Simulation summary

[r²SCAN] monoclinic ZnInGaGeAs4 (010) surface [No. 7]: surface energy per unit area = 0.5 J/m^2
[a learned potential, on a structure that the potential relaxed and DFT didn't] tetragonal Bi2Ti2O7 [No. 109]: volume of the MLFF-optimized structure without DFT optimization = 12.69 Å3/atom, MLFF formation energy E_form of the MLFF-optimised structure without DFT re-optimisation = -2.320 eV per atom, ΔE_MLIP vs. competing phases (MLIP-relaxed, not DFT-relaxed) = 39 meV atom⁻¹
[r²SCAN] monoclinic Sr2MnWO6 (010) surface [No. 14]: E_vac − E_VBM = 4.4 eV
[r²SCAN] hexagonal Ti3SiN2 [No. 194]: mass density = 4.89 g/cc, ΔE vs. competing phases = 42 meV atom⁻¹, crystal binding energy relative to isolated atoms = 6.23 eV per atom, DOS at EF = 0.39 per eV per atom
[derived from AMSET without the carriers' screening of phonons (r2SCAN's bands fitted to HSE06's, with spin-orbit coupling), and from the phonons' Boltzmann equation (r2SCAN+rVV10)] Tl2SeS [P4/mbm], temperature: 300: zT_max (n-type, 300 K, calculated κ_lat) = 0.31
[r²SCAN] monoclinic Sr3MoO6 [No. 14]: net magnetic moment μ = 0.0 μB per atom
[Boltzmann equation in PET-OMat, on a structure that the potential relaxed and DFT didn't] La2NiO4 [P42/ncm], temperature: 300: off-diagonal fraction κOD/κL at 300 K (phonon Boltzmann transport, MLFF) = 31.34 %, relative contribution of four-phonon processes to the scattering of heat-carrying modes at 300 K, from the Boltzmann transport equation with a machine-learned potential = 10.8 %, cutoff MFP giving half of the total lattice thermal conductivity at 300 K by the BTE with a machine-learned force field = 5.4 nm, aa component of the lattice thermal conductivity tensor at 300 K (phonon Boltzmann equation, ML interatomic potential) = 2.08 W/m·K, κph,b (300 K, MLIP + BTE) = 2.08 W/m·K, lattice thermal conductivity along the c axis at 300 K (BTE, MLIP) = 2.12 W/m·K
[HSE] Na16Tl4GeTe12 [I23]: theoretical bandgap = 1.1 eV
[r²SCAN] Ba2CuO4 [I4/mmm]: volume per atom = 15 Å3/atom
[HSE06+D3] Ca2MgBe2P2S2 [P-3m1]: volume per atom = 17 Å3/atom
[r²SCAN] trigonal Li3Mn3Sn2 [No. 164]: bulk modulus B = 47 GPa
[r²SCAN] monoclinic Sc2S3 [No. 12]: bulk modulus B = 62 GPa
[HSE] cubic Nd3Au3As4 [No. 220] (remark: 4f levels left out): theoretical bandgap = 1.2 eV
[HSE06 with spin-orbit coupling where it matters] rhombohedral SrSnSe2 [No. 166]: conduction-band effective mass = 0.25 m0
[r²SCAN] orthorhombic NaBaBr3 (001) surface [No. 62], same facet, different termination: surface energy per unit area = 0.2 J/m^2
[r²SCAN] TaFe2Ru9Ga2Al4 [P-1], (011) surface: surface energy per unit area = 2.8 J/m^2